Simulation summary

Na6CdSn2 [C2/m] / revTPSS / density of electronic states g(E) within roughly 0.2 eV on either side of the Fermi level 0.142 states/eV per atom
Hf2SiGe [Fm-3m], at 12 gigapascals / SCAN / density of electronic states g(E) within roughly 0.2 eV on either side of the Fermi level 1.032 states/eV per atom / mean carrier speed at the Fermi energy 3.961 10⁵ m/s
GaSb (gallium(III) antimonide) [Fm-3m] / r2SCAN / density of electronic states g(E) within roughly 0.2 eV on either side of the Fermi level 0.543 states/eV per atom / mean carrier speed at the Fermi energy 11.56 10⁵ m/s
CdPtSn [F-43m] / AM05 / density of electronic states g(E) within roughly 0.2 eV on either side of the Fermi level 0.406 states/eV per atom / mean carrier speed at the Fermi energy 10.35 10⁵ m/s